Computed values

a-InGaZnO₄ (low density, 5.24 g/cc), O atom (neighbours Ga at 1.83 Å (which has 4 O), Ga at 1.85 Å (4 O), Zn at 1.94 Å (4 O)), quenched sample no. 6, free of defects by LAK ΔSCF on r2SCAN geometries (remark: not checked against measurements; a learned potential made the glass) -> core-level O 1s binding-energy shift (relative to its element's mean in the defect-free film) 0.21 eV
hydroxylated α-cristobalite SiO₂(101) (single silanols, 4.9 OH/nm²), O atom (in Cl3H2Hf2O3; bonded to 2 Hf) of the adsorbed product of the step Hf-O-H* + HfCl4 → Hf-O-HfCl3* + HCl (earlier: HfCl4 binds at O-H and loses Cl as HCl, then H2O replaces the grafted group's Cl with OH, releasing HCl (three times)), adsorption density 0.61 nm⁻² by r2SCAN ΔSCF on r2SCAN+rVV10 geometries (remark: not checked against measurements; the product may have lower forms) -> core-level O 1s binding-energy shift (relative to O bonded to 2 H in gaseous H2O) -3.49 eV, initial-state part of the O 1s shift (relative to O bonded to 2 H in gaseous H2O) 0.14 eV, final-state (screening) part of the O 1s shift (relative to O bonded to 2 H in gaseous H2O) -3.63 eV
amorphous In-Ga-Zn-O (In:Ga:Zn = 4:2:3), O atom (neighbours Zn at 2.01 Å (which has 5 O), In at 2.15 Å (5 O), In at 2.22 Å (6 O), In at 2.24 Å (5 O)), quenched sample no. 5, free of defects by r2SCAN ΔSCF (remark: not checked against measurements; a learned potential made the glass) -> core-level O 1s binding-energy shift (relative to its element's mean in the defect-free film) -0.22 eV